Calculated properties

At the PBEsol ΔSCF on r2SCAN+rVV10 geometries level, a surface Zn atom (bonded to 4 O, and to F of the adsorbate; 1.1 Å below the adsorbate-free surface's top heavy atom) beside reacted ClF3 (split into ClF2 (on O and Zn) and F (on Zn)) on hydroxylated wurtzite ZnO(0001) with a bridging OH density of 5.6 × 10¹⁴ cm⁻² (coverage 0.92 per nm²) (remark: its lab check passed, but had no case like this; the slab has an unscreened polarization field; the slab's own field lowers the top's lines by roughly 0.2 eV against the substrate's; its calibration, in a metal, may not carry over; other products may be lower) shows a binding energy Eb of the zinc 2p3/2 level with respect to the vacuum level of the surface without adsorbates (calibrated to one measured line) of 1024.24 eV.